First-principles data

With r²SCAN+rVV10, we obtain for TiV2MoO6 (space group R3) (remark: doubtful) a largest spin moment on one atom of 1.995 μB.
Calculations on SrCaRhGa (space group R3m) with GGA-PBEsol yield a density of states within about 0.2 eV of the Fermi level of 0.736 states/eV per atom, a shear modulus (Hill average) of 8.83 GPa, a Young's modulus (Hill average) of 24.05 GPa, an elastic constant C11 of 66.48 GPa, an elastic constant C12 of 46.67 GPa and an elastic constant C13 of 14.17 GPa.
Calculations on a Va_Zr^× center (site 1 of 3) in HfZr5C5 (space group P-1) (33-atom supercell, elemental reference states) with GGA-PBEsol yield a formation energy of 5.78 eV.
With TM, we obtain for a Rh_i^× center in SrRhGa6 (space group P4/mmm) (32-atom supercell, elemental reference states) (remark: doubtful: it includes the strain energy of another functional's geometry) a formation energy of -1.10 eV.
With SOGGA, we obtain for a F_O center (site 2 of 6) in LaTiNbO6 (space group C2) (on 1 of 24 sublattice sites) a net spin moment of the cell of 0.999 μB and a largest spin moment on one atom of 0.475 μB.
With r2SCAN meta-GGA, we obtain for Ti2NbRu6Al3 (space group C2/m) a density of states within about 0.4 eV of the Fermi level of 0.670 states/eV per atom.
With HSE12+SOC, we obtain for a slab cut parallel to the (101) plane of Lu2BiO2 (≈7-Å-thick layer with the outermost Lu substituted by La, indices in the ordered crystal's lattice basis) (remark: doubtful) a work function of 1.77 eV.
Calculations on NbVP (space group P31m) with HSEsol+SOC yield a density of states within about 0.4 eV of the Fermi level of 0.412 states/eV per atom.
Calculations on a Ga_Al center (site 3 of 4) in NbMoCoAl9 (space group P312) (on 1 of 27 sublattice sites) with SevenNet-l3i5 (machine-learned potential) yield a substitution energy of 0.30 eV.
With PBEsol+DMFT, we obtain for a slab cut parallel to the (100) plane of CuBiO3 (slab thickness of about 10 Å, surface indexed in the ordered cell) a largest lasting moment of a d shell in the paramagnet of 0.329 μB, a largest instantaneous moment of a d shell of 0.846 μB and a mass enhancement of the quasiparticles of 1.734.
With r²SCAN+rVV10, we obtain for Bi substituting for Se in AgSe2NbO7 (space group Cmcm) (1 in 8) (remark: doubtful: it includes the strain energy of another functional's geometry) a substitution energy of -0.84 eV.
Calculations on a Eu_Ba center in BaAuZn2Ga (space group I4mm) (on 1 of 5 sublattice sites) with PBEsol+SOC yield a density of states within about 0.4 eV of the Fermi level of 0.646 states/eV per atom, a net spin moment of the cell of 7.071 μB, a largest spin moment on one atom of 6.487 μB and a largest orbital moment on one atom, in size of 0.416 μB.